We ran r2SCAN-D4//ωB97X-D3(BJ) on gaseous GeCl3 (name: trichlorogermyl radical) (remark: not checked against measurements) and found that its vertical ionization energy is 9.63 eV, its ionization energy (adiabatic) is 8.60 eV, its EA (vertical) is 2.77 eV, its adiabatic electron affinity E_ea is 3.71 eV and its negative-ion vertical detachment energy is 4.29 eV.

We ran a collision-limit estimate on PBE0-D3(BJ) on the gas-phase reaction Mo(PhEt)2 → Mo(PhEt) + PhEt (PhEt: ethylbenzene) (remark: not checked against measurements) and found that its maximum possible log10 k∞ at 200 °C, k∞ in s⁻¹ is -17.9, its maximum possible log10 k∞ at 300 °C, k∞ in s⁻¹ is -11.1 and its maximum possible log10 k∞ at 400 °C, k∞ in s⁻¹ is -6.4.

We ran r2SCAN on platinum dialuminide (PtAl2) (space group No. 225) and found that its frozen-ion bulk modulus K (uniform strain) is 143 GPa.

We ran HSE06 ΔSCF on r2SCAN geometries on interstitial C in wurtzite AlN (space group P63mc) (charge +4, atom: N with 1 C at 1.38 Å and 3 Al at 1.96 to 2.09 Å, 1.4 Å from the defect) (remark: such values missed their lab check) and found that its N 1s binding energy shift with respect to the pristine bulk is 4.22 eV.

We ran rev-vdW-DF2 on a vacancy of Mo in free-standing monolayer MoSSe (Janus 2H) (remark: such values missed their lab check) and found that its (0/+) level relative to the valence band maximum is 0.01 eV, its (0/+) level's depth below the conduction band minimum is 1.60 eV, its (+1/0) transition level referenced to vacuum is -5.85 eV, its (-/0) level relative to the valence band maximum is 1.01 eV, its (-/0) level's depth below the conduction band minimum is 0.61 eV and its (0/-1) transition level referenced to vacuum is -4.86 eV.

We ran RPBE//rev-vdW-DF2 on the dissociation of SiClN(C(CH3)(NCH3))(CH3)* into Me-amd* and SiCl* on Co/Si-terminated CoSi(100) (Me-amd: N,N'-dimethylacetamidinate) (remark: not checked against measurements) and found that its surface reaction energy ΔE, each adsorbate in its own cell is -0.43 eV.

We ran r2SCAN + harmonic transition-state theory on missing O atom near the interface of amorphous ZrO2 with amorphous Al2O3 (5.2 Å into the amorphous Al2O3 from interface 1, total charge +1, reaction: H in the O vacancy → the vacancy + H on a nearby anion) (remark: one path at one site in one model; only H's modes are counted; no tunnelling; not checked against measurements) and found that its forward H/D kinetic isotope effect at 125 °C is 1.8, its forward H/D kinetic isotope effect at 400 °C is 1.6, its ratio of reverse rate constants for H and D, k_r(H)/k_r(D), at 125 °C is 4.0 and its ratio of reverse rate constants for H and D, k_r(H)/k_r(D), at 400 °C is 2.4.

We ran transition-state theory on ωB97M-V//r2SCAN+rVV10 on the reaction Ru(tmm)(CO)3 → Ru(tmm)(CO)2* + CO (Ru(tmm)(CO)3 = tricarbonyl(trimethylenemethane)ruthenium) at a full inhibitor layer of trichloro(propyl)silane (bound by Si(nPr)Cl3 + H* → SiC3H7Cl2* + HCl; 2.6 per nm²), less one molecule per cell, on a-Si3N4 with 4.3 NH2/nm² and 4.3 NH/nm² (lateral cell area 1.16 nm², under 10 Pa of gas) (remark: not checked against measurements; an unconfirmed saddle; its edge-sharing tetrahedra may be unusually reactive; one patch of a glass that a learned potential made; the slab has a lower form; with estimated vibrations) and found that its log10 of the net turnover frequency in s⁻¹ at 150 °C, neglecting competing reactions is -16.0, its log10 of the net turnover frequency in s⁻¹ at 250 °C, neglecting competing reactions is -13.0 and its log10 of the net turnover frequency in s⁻¹ at 350 °C, neglecting competing reactions is -10.9.

When the +2 charge state of the peroxide created when holes self-trap in amorphous 4:2:3 In-Ga-Zn oxide (located within a few Å of an O atom contributing to the VBM, whose bonds were originally 1.91 Å to Zn and 2.11 and 2.12 Å to In) is calculated with HISS (remark: a learned potential made the glass; not checked against measurements, and a related check on crystals missed; one site in one model), the (0/2+) level's depth below the conduction band minimum is 2.02 eV and the (0/2+) level relative to the valence band maximum is 1.13 eV.

We ran rev-vdW-DF2 on CHCC adsorbed on the Al/Ir termination of IrAl(110) and found that its shortest C-Al distance (adsorbate C, surface Al) is 2.08 Å, its shortest C-Ir distance (adsorbate C, surface Ir) is 2.11 Å, its d_max(C-C) within the adsorbate is 1.38 Å and its intra-adsorbate C–H bond length is 1.09 Å.

We ran HSE06-D3//r2SCAN+rVV10 on ZrCl4 on Si(111) terminated by one H atom per surface Si atom (adsorbed as the whole molecule, 0.87 per square nanometre) (remark: not checked against measurements) and found that its electronic adsorption energy ΔE_ads, exothermic negative is -0.59 eV.

We ran r2SCAN+rVV10 on SiF2 adsorbed on bare anatase TiO2(101) (coverage 0.86 per nm², intact) (remark: the gap nearly closes, so it's sensitive to the cell and method) and found that its shortest adsorbate–surface Si–O distance is 1.63 Å and its maximum change in Si–F bond length upon adsorption is -0.025 Å.

When the removal of one surface atom as AlF3(g) on (0001) surface of fluorinated α-Al2O3, 15.3 bridging fluorine atoms per nm², with a further 1.5 HF per nm² adsorbed (1.37 nm² surface cell) is calculated with rev-vdW-DF2//r2SCAN+rVV10 (remark: not checked against measurements; a rebuilt layer, which a real surface needn't reach; an upper bound), the E_rem, lowest value among the sites found, any ligands sourced from the surface is 2.69 eV.

When aqueous Ge-Si scission with F⁻ as the etching species (GeH(SiH3)2-SiH3 cluster for SiGe) (direct mechanism with no adduct intermediate, 3 additional explicit waters, etchant concentration 1 mol/L) is calculated with LC-ωPBE-D3(BJ)/SMD//B3LYP-D4 (remark: this method missed its lab check), the G(reactant complex) − G(separated reactants) at 25 °C is 35.8 kJ/mol, the Gibbs energy of the first transition state relative to the separated reactants (Ge-F forms, Ge-O forms and Ge-Si breaks, 25 °C) is 193.1 kJ/mol, the ΔG(INT) relative to isolated reactants (bond cleaved, new group on central atom, T = 25 °C) is 192.0 kJ/mol, the ΔG of TS2 vs. separated reactants (H transfer, 25 °C) is 188.3 kJ/mol and the ΔG_PC relative to isolated reactants (T = 25 °C) is 69.9 kJ/mol.

When the Si self-interstitial in Ru2Si (space group No. 62) is calculated with LAK + defect scattering theory (remark: not checked against measurements; a host atom left its site as it relaxed; may depend on the cell's size), the direction-averaged residual resistivity per atomic percent in the dilute limit is 83.1 μΩ cm per at.%.

When OH adsorbed on the Co/Si termination of CoSi2(110) is calculated with RPBE//rev-vdW-DF2 (remark: the same calculation in rev-vdW-DF2 missed its lab check), the formation energy referenced to gas-phase H2O and H2 is -0.60 eV.

We ran harmonic transition-state theory on RPBE//rev-vdW-DF2 on SiI2OCH3* → SiIOCH3* + I* on the Si-terminated TaSi2(10-12) surface and found that its log10 of the rate constant of the forward reaction in s⁻¹ at 200 °C is 8.7, its log10 of the rate constant of the forward reaction in s⁻¹ at 300 °C is 9.3 and its log10 of the rate constant of the forward reaction in s⁻¹ at 400 °C is 9.7.

When a Cl atom (in Cl3HMoS; bonded to Mo; one of 3 alike) of the adsorbed product of the step O-MoCl4* + H2S → O-MoCl3(SH)* + HCl (earlier: MoCl5 binds at O-H and loses Cl as HCl) on α-cristobalite SiO2(101) with 4.9 single silanols per nm² (coverage 0.61 per nm²) is calculated with PBEsol ΔSCF on r2SCAN+rVV10 geometries (remark: not checked against measurements; the product may have lower forms), the E_B(Cl 2p3/2) − E_B(Cl 2p3/2, Cl bonded to H in HCl gas) is -2.53 eV.

When the reaction SeO2F2(g) + e⁻ → SeO2F(g) + F⁻(g) is calculated with ωB97M-V//ωB97X-D3(BJ) (remark: not checked against measurements), the thermochemical threshold at 0 K is 0.01 eV.

When an O atom (bonded to 3 In; 3.07 Å from the defect) at an O vacancy holding two H (charge 0; as two H on metals; the missing O was bonded to 4 In; nearest metals In at 2.0 Å, In at 2.2 Å, In at 2.3 Å, In at 2.6 Å and In at 3.7 Å) in amorphous In2O3 is calculated with r2SCAN (remark: such values missed their lab check; a learned potential made the glass), the ¹⁷O quadrupolar coupling constant C_Q is 5.54 MHz and the η_Q is 0.52.

We ran optB88-vdW//rev-vdW-DF2 on the reaction TiF2* → TiF* + F* on Al-terminated Al3Ti(110) (remark: this method puts whole depositions too far uphill) and found that its surface reaction energy ΔE, each adsorbate in its own cell is 0.72 eV.

When the formation of the SbClI⁺/Cl⁻ ion pair in electron collisions with free SbCl2I molecules is calculated with PBE0-D3(BJ)//ωB97X-D3(BJ) (remark: not checked against measurements), the thermochemical threshold at 0 K is 7.79 eV.

We ran PW6B95-D3(BJ)//ωB97X-D3(BJ) on the gas-phase reaction Ru(tmm)(CO)2 + Si(OH)(NH2)3 → RuH(OSi(NH2)3)(tmm)(CO)2 (second reactant: a molecular model of a silanol on nitride; surface modeled: silicon nitride; tmm: trimethylenemethane) (remark: not checked against measurements; the pair has a much lower bound form, so the molecule may stay on the site instead; the new group bends back onto the metal, which a surface may not allow; a species has a lower, rearranged form; a species is a high-lying triplet, not what would really form) and found that its ΔH_r(T = 298 K) is 103.5 kJ/mol.

When the reaction P=O + HF → P(F)-OH of one molecule with one P=O bond in phosphosilicate glass with one P to eight Si (modelled as Si32P4O74) (at one 1.46 Å bond picked for a low transition state, with the attacked P bonded to 4 O, and the double bond's O to 1 P, in the product) is calculated with r2SCAN+rVV10 (remark: the glass is a bond-switching model), the atoms-in-molecules (AIM) charge on the P undergoing attack is 3.80 e, the atoms-in-molecules (AIM) charge of the double bond's oxygen is -1.42 e, the q_Bader(F of the molecule) is -0.82 e and the Bader charge q(H) of the transferred atom is 0.67 e.